Simulation summary

[TM] AlAg₂(010) surface (P2₁/m), 10.4 Å film (remark: doubtful: it includes the strain energy of another functional's geometry): E_surf = 1.37 J/m^2